First-principles data

Task: estimate the LAK + Landauer transport result for interstitial N at the asymmetric 52.2° grain boundary (3 -4 0)/(2 -11 10) (Σ75) in fcc Cu (site ranked 3 of 90 from the most stable by a learned potential, 1.04 solute atoms per nm²) (remark: the same calculation in r2SCAN missed its lab check on pure metals' clean boundaries; may depend on the cell's size; may not be converged).
Answer: impurity-induced excess boundary resistance (resistance × area) 0.1 fΩ m², resistance-area product 0.301 fΩ m², 1 − T̄ (T̄ = mean electron transmission probability) 26.0 % and Landauer conductance divided by cross-sectional area 0.8630 ×10¹⁵ S/m²

Q: What does HSE06 on r2SCAN+rVV10 geometries give for a free-standing (110) film of 2 cation layers cut from tetragonal (P42/nmc) HfO2 (indexed on a 3.6 × 3.6 × 5.2 Å cell, with 2 H2O taken up on each face per 26 Å² cell) (remark: this method missed its lab check; sensitive to the arrangement of H; the k-mesh can miss a band edge)?
A: The ionization energy from the bulk VBM averaged over both surfaces is 6.49 eV.

Q: What does r2SCAN give for an O atom (bonded to 3 In and 1 Ga; 2.98 Å from the defect) at an O vacancy holding two H (charge 0; as two H on metals; the missing O was bonded to 2 In, 1 Ga and 1 Zn; nearest metals Ga at 1.8 Å, In at 2.2 Å, In at 2.3 Å, Zn at 2.3 Å and In at 3.6 Å) in amorphous InGaZnO4 (cooled at 270 K/ps) (remark: not checked against measurements; a learned potential made the glass; with the core hole its sign may differ)?
A: The initial-state O 1s core-level binding energy shift relative to the O average in the defect-free film is -0.27 eV and the O 1s BE shift (initial state only, same atom, defective minus pristine) is -0.48 eV.

Q: What does RPBE give for the Vac$_{Ru}$–Co$_{Ru}$ center in ruthenium (lowest-energy state along the hop path) (remark: a rival form or path lies close; the same calculation in PBEsol missed its lab check)?
A: The Ω$_{rel}$ is -6.6 Å3.

Task: estimate the HSE06 result for Os$_{i}$ in silicon (charge-state-specific ground-state geometry).
Answer: defect level E(0/-1) − E$_{v}$, hydrostatic strain with ΔV/V₀ = -1.5% 1.100 eV and defect level E(0/-1) − E$_{v}$, hydrostatic strain with ΔV/V₀ = +1.5% 1.152 eV

Task: estimate the HSE06 on r2SCAN geometries result for an H atom (neighbours Ga at 1.70 Å (which has 3 O), Ga at 1.73 Å (3 O); nearest O at 2.66 and 2.69 Å) at an O vacancy holding one H (charge 0; as H on metal; the missing O was bonded to 2 Ga and 1 Zn; nearest metals Ga at 1.8 Å, Ga at 2.0 Å, Zn at 2.4 Å, Ga at 3.6 Å and Ga at 3.7 Å) in amorphous Ga-Zn oxide (Ga:Zn = 1:1) (remark: not checked against measurements; a learned potential made the glass; this form is never the stable one in HSE06).
Answer: A$_{iso}$(¹H) 66.5 MHz, smallest-magnitude principal value of the ¹H hyperfine tensor 58.4 MHz, principal ¹H hyperfine coupling constant of intermediate magnitude 59.7 MHz and ¹H hyperfine coupling tensor principal component (largest in magnitude) 81.3 MHz

Q: What does rev-vdW-DF2 give for the band of the rock of CH3 bonded to N (the 2nd highest in wavenumber of 4 such; 2 modes per cell) at the reacting site before the step O-H* + O-SiMe2(NMe2)* → (O)2SiMe2* + HNMe2 (earlier: SiMe2(NMe2)2 binds at O-H and loses NMe2 as HNMe2) on amorphous SiO2 with 4.1 OH per nm² (1.5 nm² cell) (remark: not checked against measurements; one small patch, and a learned potential made the glass)?
A: The I$_{IR}$ per cell (E ⊥ surface) is 47 km/mol.

Q: What does B2GP-PLYP-D3(BJ)//ωB97X-D3(BJ) give for the gas-phase ion-pair formation e⁻ + iPr-amd → CH3CHNC(CH3)NCH(CH3)2⁺ + CH3⁻ + e⁻ (parent molecule: the neutral radical of the N,N'-diisopropylacetamidinato ligand) (remark: not checked against measurements)?
A: The 0 K thermochemical limit for the reaction is 8.96 eV.

Task: estimate the rev-vdW-DF2 result for the reaction CH3C(CH)CH3* → CH3C(CH)CH2* + H* on Si-terminated hexagonal MoSi2(10-11) (remark: not checked against measurements).
Answer: ΔE of reaction with adsorbates at infinite separation -0.33 eV

Task: estimate the rev-vdW-DF2//r2SCAN+rVV10 result for the etch step (*N)2(*NH)Zr(NH2) + HCl(g) → (*N)2(*NH)ZrCl + NH3(g) (HCl replacing NH2; Zr in place of the reacting Si atom; the site also has a dative bond to *NH) on β-Si$_{3}$N$_{4}$(0001) surface with 6.0 NH$_{2}$ groups and 6.0 NH groups per nm² (cell area 1.50 nm²) (remark: r2SCAN+rVV10 missed its lab check on barriers; a barrierless path may exist; a higher saddle may lie on the way; the saddle covers only a later part of the step; the saddle may be that of another motion).
Answer: forward barrier from the starting geometry of the path 0.34 eV, transition-state energy minus the sum of the isolated reactant energies -1.58 eV and effective activation energy E$_{a}$,eff (largest rise from any state to any subsequent state, desorption included) 0.46 eV

Q: What does LAK on r2SCAN geometries give for a Ga atom (bonded to 4 O at 1.83 to 1.93 Å) in amorphous Ga-Zn oxide (Ga:Zn = 1:5) (defect-free, quenched sample 1) (remark: such values missed their lab check; a learned potential made the glass; the sign means little, as η is near 1)?
A: The ⁷¹Ga quadrupolar coupling constant C_Q is 13.7 MHz.

Q: What does RPBE//rev-vdW-DF2 give for Mo(C$_{6}$H$_{6}$) on O/Mo(110) at an O precoverage of 8.0 atoms/nm² (supercell area of 1.12 nm²) (remark: the same calculation in rev-vdW-DF2 missed its lab check on clean surfaces; it binds differently on the clean surface)?
A: The adsorption energy difference from the bare surface (positive if weaker) is 0.43 eV.